Computed values

rubidium ozonide (P21/c) | r2SCAN and HSE06 | highest polar LO phonon frequency: 1085 cm⁻¹
magnesium tantalate (Pmn21) | DFT-r2SCAN | highest polar LO phonon frequency: 939 cm⁻¹
calcium indate (Cmcm) | DFT-r2SCAN | rms vibrational amplitude of calcium along a single axis at T = 298 K: 0.082 Å | rms vibrational amplitude of indium along a single axis at T = 298 K: 0.065 Å | rms vibrational amplitude of oxygen along a single axis at T = 298 K: 0.079 Å
AsBa4BiO (I4mm) | r2SCAN+rVV10 | formation enthalpy: -1.77 eV/atom
AgInSnTe4 (I-4) | r2SCAN+rVV10 | rms vibrational amplitude of silver along a single axis at T = 298 K: 0.163 Å | rms vibrational amplitude of indium along a single axis at T = 298 K: 0.136 Å | rms vibrational amplitude of tin along a single axis at T = 298 K: 0.123 Å | rms vibrational amplitude of tellurium along a single axis at T = 298 K: 0.130 Å
Ag2CuPSe4 (I-4), n-type conduction | r2SCAN+SOC (remark: The undoped crystal's own electrons and holes change the coefficient by 10 μV/K or more up to 10¹⁸ per cm³ at 900 K, and the second set's often at heavier doping and lower temperature too. Those values hang on the gap, and on giving electrons and holes the same relaxation time. r2SCAN usually makes a gap too narrow. HSE06 gives these bands a gap of 1.22 eV) | absolute Seebeck coefficient S(T = 300 K) at doping level N = 1e+18 cm⁻³: -211 μV K⁻¹ | absolute Seebeck coefficient S(T = 300 K) at doping level N = 1e+19 cm⁻³: -74 μV K⁻¹ | absolute Seebeck coefficient S(T = 300 K) at doping level N = 1e+20 cm⁻³: -36 μV K⁻¹
MgGaN (P4/nmm), at 300 K | DFT-r2SCAN | cubic-to-harmonic force ratio in percent at classical thermal displacements: 17 | four-phonon share of heat-carrying phonon scattering in per cent: 10 | coherences' conductivity κ_C as a percentage of total lattice thermal conductivity: 2
SrCaO2 (I41/amd), at 300 K | DFT-r2SCAN | κ_L: 7.3 W/m-K | isotope-pure lattice thermal conductivity (LTC): 7.3 W/m-K | lattice thermal conductivity including grain-boundary scattering (100 nm grains): 3.9 W/m-K | thermal diffusivity of the lattice: 3.1 mm²/s | constant-volume heat capacity: 2.34 MJ/(m³ K) | heat-capacity-weighted anharmonic linewidth (% of frequency): 3.2